1. hydroxylated (101) face of α-cristobalite SiO2 with 4.9 OH nm⁻² present as single silanols, loss peak (mostly the O-H stretch of weakly hydrogen-bonded OH bonded to Si; the higher in wavenumber of 2 such) in the infrared difference spectrum (after less before, reacting groups only, field normal to the surface, 20 cm-1 line width) of the step O-HfBr3* + H → O-HfBr2* + HBr (earlier: HfBr4 binds at O-H and loses Br as HBr), 1.6 nm² supercell: r2SCAN+rVV10 (remark: not checked against measurements; the product may have lower forms) IR band strength lost per cell, taken as that of one line with the same peak amplitude 92 km/mol
2. wurtzite aluminium nitride in #186, Ti_Al–Hf_Al complex, charge 0, spin 1, about C1 symmetry, nucleus: Al with 4 N at 1.85 to 1.90 Å, 3.15 Å from the atom with the most spin: PBEsol on HSE06 geometries (remark: the isotropic part lacks core polarization) a_iso(²⁷Al) 23.3 MHz, axial part b of the aluminum-27 hyperfine interaction (A∥ = A_iso + 2b) 1.15 MHz
3. gas-phase dissociative ionization e⁻ + NbEtCl4 → NbCl4⁺ + C2H5 + 2 e⁻: CCSD(T)//ωB97X-D3(BJ) (remark: not checked against measurements; some of this molecule's thresholds have a large triples correction) thermochemical reaction threshold ΔE(0 K) 9.38 eV
4. intermediate of the gas-phase ligand exchange Co(Me-amd)2 + SiH2Cl2 → Co(Me-amd)Cl + SiH2ClN(C(CH3)(NCH3))(CH3), quartet, with both the old and the new bonds; Me-amd: N,N'-dimethylacetamidinate: ωB97X-D3(BJ) S − ΣS(free reactants) at 298 K, 1 bar -199.0 J/(mol K), length of the additional Co-Si bond between the two reactants 2.62 Å, Mayer bond order for the additional inter-reactant Co-Si bond 0.21, length of the additional Co-H bond between the two reactants 1.87 Å, Mayer bond order for the additional inter-reactant Co-H bond 0.24, net Hirshfeld charge on the first reactant moiety 0.20 e